Task: estimate the DFT (PBEsol) result for a neutral Ge vacancy (site 5 of 7) in SnGe7 [P3m1] (32-atom cell).
Answer: calculated energy gap between occupied and unoccupied states 0.000 eV

Task: estimate the BLYP result for a substitutional lead impurity at the cobalt site in KCoO₂ [Cmme] (site fraction 1/8).
Answer: calculated energy gap between occupied and unoccupied states 0.161 eV